Q: What does SOGGA give for a film, in (110) orientation, of MnCoPtGa intermetallic (≈8 Å thick, Co → Ir substitution at the outermost Co sites)?
A: The workfunction is 4.90 eV.

Q: What does LDA give for CsPSSe2 (space group Immm, orthorhombic) (remark: doubtful)?
A: The effective mass of electrons is 1.11 m₀.

Q: What does PBEsol give for a neutral Au interstitial in PtAu7 (space group Fm-3m) (32-atom cell)?
A: The density of states within about 0.4 eV of the Fermi energy is 0.288 states/eV per atom.

Task: estimate the PBEsol result for the (010) facet of niobium vanadium selenide Nb2VSe4 (space group C2/m, monoclinic) (6.9 Å thick film) (remark: not the ground state).
Answer: surface energy 1.05 J m-2

Q: What does r2SCAN give for N(C) in LuB2C2 (space group P4/mbm, tetragonal) (doped with 12.5% nitrogen)?
A: The lattice constant a is 5.281 Å, the c lattice constant is 3.465 Å, the average distance from the dopant site to its 3 nearest neighbors is 1.529 Å and the ΔV_atom/V_atom is -0.640 %.

Task: estimate the r2SCAN result for neutral H(i) in Ta5Ru6Cu intermetallic (space group Immm, orthorhombic) (24-atom simulation cell).
Answer: density of states within about 0.4 eV of the Fermi energy 0.527 states/eV per atom

Task: estimate the PBEsol result for Zn3CdSe3Te (11-20) (space group P3m1, trigonal) (10.3 Å thick film).
Answer: electron affinity 3.92 eV

Q: What does r2SCAN+SOC give for W substituting for Hf in Mg2HfIn (space group P4/mmm) (1 in 8)?
A: The density of states within about 0.4 eV of the Fermi energy is 0.396 states/eV per atom.

Task: estimate the PBEsol result for Fe5Ir intermetallic (space group Cmmm, orthorhombic).
Answer: isotropic aggregate V_P 5.495 km/s, transverse elastic wave velocity in the polycrystal 2.942 km/s and Debye characteristic temperature from elastic data 430.2 K

Task: estimate the HSE06 result for In3Rh3Nb3Li2Na (space group Imm2, orthorhombic).
Answer: G_H 68.15 GPa, polycrystalline Young's modulus (Hill) 177.1 GPa, energy relative to the composition-weighted average of LiNbRhIn and NaNbRhIn in their F-43m forms 5.992 meV atom⁻¹, Poisson's ratio ν_H in the Hill approximation 0.300, isotropic aggregate V_P 5.327 km/s and transverse elastic wave velocity in the polycrystal 2.849 km/s

Q: What does PBEsol give for Al2GaCuRh2Hf3 (space group Amm2, orthorhombic)?
A: The Debye characteristic temperature from elastic data is 352.4 K.

Q: What does WC give for B4As3P (space group P-43m, cubic)?
A: The formation energy is -0.13 eV/atom.

Q: What does PET-OMat-S+D3(BJ) (machine-learned potential) give for neutral Se(P) in a sheet of ZnPSeS2 (30-atom supercell, referenced to the pure elements) (remark: doubtful: the cell, or its vacuum, may be too small for this result)?
A: The formation energy is 2.17 eV.

Task: estimate the PBEsol result for the (110) facet of MoIr intermetallic (space group P4/mmm, tetragonal) (5.8 Å thick film).
Answer: surface energy 3.59 J m-2

Task: estimate the PET-MAD-S 1.6+D3(BJ) (machine-learned potential) result for the francium cadmium phosphide FrCdP (space group P4/nmm, tetragonal).
Answer: G_H 16.34 GPa, polycrystalline Young's modulus (Hill) 41.91 GPa, elastic constant C11 55.56 GPa, elastic constant C12 12.10 GPa, elastic constant C13 24.41 GPa and elastic constant C33 58.11 GPa

Task: estimate the rVV10 result for neutral V(Te) (site 4 of 5) in Pt5SSe4Te5 (space group P3m1, trigonal) (45-atom simulation cell).
Answer: density of states within about 0.4 eV of the Fermi energy 0.397 states/eV per atom

Task: estimate the RPA@r2SCAN result for B8As3P5 (space group Cm).
Answer: formation energy -0.35 eV/atom

Task: estimate the PBEsol result for In4B4P2Sb3As3 (space group Fmm2, orthorhombic).
Answer: cell volume per atom 21.3 Å³ per atom

Task: estimate the PBEsol result for Sb(Ge) in α-cristobalite GeO2 (space group P4_12_12, tetragonal) (substituted fraction x = 1/8).
Answer: total spin magnetic moment of the cell 1 μB and highest spin moment of any atom 0.210 μB

Task: estimate the r2SCAN result for Zn(Ta) in double perovskite TaAlSr2O6 (space group Fm-3m, cubic) (substituted fraction x = 1/4) (remark: doubtful: it includes the strain energy of another functional's geometry).
Answer: ΔE_sub 11.84 eV

Task: estimate the DD-r2SCANH result for V substituting for Ti in Zr2TiGeO8 (space group C222) (1 in 4).
Answer: computed highest occupied to lowest unoccupied eigenvalue gap 4.304 eV, total spin magnetic moment of the cell 1 μB and highest spin moment of any atom 0.841 μB

Task: estimate the MACE-MPA-0 (machine-learned potential) result for Rb2Cs2TeSSe4 (space group Cm, monoclinic).
Answer: G_H 4.47 GPa, polycrystalline Young's modulus (Hill) 11.82 GPa, max. Γ phonon freq. (computed cell) 328.7 cm⁻¹, energy relative to the composition-weighted average of Rb4TeSSe4 and Cs4TeSSe4 in their Cm forms 3.580 meV atom⁻¹, Poisson's ratio ν_H in the Hill approximation 0.322 and isotropic aggregate V_P 2.113 km/s

Q: What does r2SCAN give for neutral V(Sn) in MgSc2Sn intermetallic (space group P4/mmm, tetragonal) (32-atom simulation cell)?
A: The average outward breathing displacement of the defect's nearest neighbours is 0.010 Å and the largest displacement of a host atom is 0.071 Å.

Q: What does r2SCAN give for the (110) surface of NbIr5Ga4 (space group P4/mmm) (8.3 Å film)?
A: The mean nearest-neighbour distance is 2.568 Å, the z_max − z_min of the slab's atomic positions is 6.918 Å and the shortest interatomic distance is 2.462 Å.

Q: What does HSE06 give for the rubidium palladium iodide Rb2PdI6 (space group I4/m, tetragonal)?
A: The computed minimum direct energy gap is 0.979 eV.

Task: estimate the HSE12 result for Lu(Nb) (12-fold site) in niobium selenide Nb5Se4 (space group I4/m, tetragonal) (substituted fraction x = 1/15).
Answer: density of states within about 0.4 eV of the Fermi energy 0.388 states/eV per atom

Measurements on undoped Bi2Ti4O11 (monoclinic, C2/c) find an optical gap of 3.24 eV (powder, UV-Vis diffuse reflectance).
Q: What does HSE06 give for Se(O) (site 5 of 6) in bismuth titanium oxide Bi2Ti4O11 (space group P-1, triclinic) (substituted fraction x = 1/22) (remark: doubtful: the cells may differ in a second way, such as a distortion that only some of them made, so their differences needn't come from the stated change)?
A: The computed largest energy gap near the Fermi level is 3.297 eV and the computed highest occupied to lowest unoccupied eigenvalue gap is 3.297 eV.

Q: What does r2SCAN give for the cadmium aluminum indium oxide Cd2Al3InO8 (space group R-3m, rhombohedral)?
A: The cell volume per atom is 11.2 Å³ per atom.

Q: What does r2SCAN give for Ti5Ta (space group P-62m) (remark: doubtful: it includes the strain energy of another functional's geometry)?
A: The formation energy is 0.07 eV/atom.

Task: estimate the PET-OMat-S (machine-learned potential) result for neutral V(Sr) in Sr2GeO4 (space group I4/mmm, tetragonal) (35-atom supercell, referenced to the pure elements).
Answer: formation energy 7.79 eV

Task: estimate the HISS result for the (110) facet of indium gallium aluminum phosphide InGaAlP3 (space group Cmc2_1, orthorhombic) (3.9 Å thick film) (remark: doubtful: it includes the strain energy of another functional's geometry).
Answer: surface energy 0.66 J m-2

Task: estimate the r2SCAN result for neutral Al(Pd) in Sr2PdAl intermetallic (space group R3m, rhombohedral) (28-atom simulation cell) (remark: doubtful).
Answer: density of states within about 0.4 eV of the Fermi energy 0.798 states/eV per atom